[rev-vdW-DF2] PtCl2(CO)* → PtCl(CO)* + Cl* step on the Si-terminated PtSi(011) slab (axes b < a < c) (remark: the saddle is mainly another motion than the bond's breaking; further bonds break past the saddle): r(Pt···Cl) of the scissile bond in the transition structure = 2.54 Å, ν‡ (magnitude of the imaginary frequency, fixed slab) = 18 cm⁻¹, transition-state net Bader charge of the adsorbate = -1.01 e, zero-point energy correction to the forward activation energy = -0.01 eV